First-principles data

Mn5Si3 in P63/mcm by PBEsol+DMFT -> max. long-lived d moment (PM state) 0.996 μ_B, largest instantaneous d-shell magnetic moment 2.176 μ_B
hexagonal YTiPt in P-62m, no. 189 by DFT-PBEsol -> volume per atom 20 Å3/atom
GaSb-I, point defect Ag_{Ga}, 12.5% Ag by DFT-r2SCAN (remark: doubtful) -> net spin magnetic moment per cell 0.344 μ_B, largest on-site spin moment 0.037 μ_B
Zr7TaC4N4 in Pm by BEEF-vdW -> ΔH_f -1.1 eV atom⁻¹
rhombohedral In3Bi3S8 in R-3m, no. 166 by DFT (LDA) -> theoretical bandgap energy 0.0 eV
TaWMo5 in I4mm, neutral Mo vacancy (site 5 of 5), 35-atom cell, from the pure elements by DFT-r2SCAN -> formation energy 3.7 eV
L10 TaIr, neutral point defect H_{i}, 32-atom cell, Ta-rich by vdW-DF-cx (remark: doubtful: it includes the strain energy of another functional's geometry) -> formation energy 0.0 eV
cubic ZrAg2In in Fm-3m, no. 225, neutral point defect V_{In}, 32-atom cell by DFT-HSE06 -> density of states within about 0.4 eV of the Fermi energy 0.311 states/eV per atom
Sc2O, (101) slab, about 12 Å thick by DFT-HSE06 -> vacuum work function 3.1 eV
PtPd3Ni4Si8 in Pm, neutral Si vacancy (site 5 of 6), 32-atom cell by HISS -> density of states within about 0.4 eV of the Fermi energy 0.180 states/eV per atom
Ta2N in P-31m, (10-11) surface, 10.0 Å film by DFT-r2SCAN -> vacuum work function 3.6 eV
CdO in Fm-3m, Br substituting for O, 1 in 16 by PBEsol+D3(BJ) -> density of states within about 0.4 eV of the Fermi energy 0.039 states/eV per atom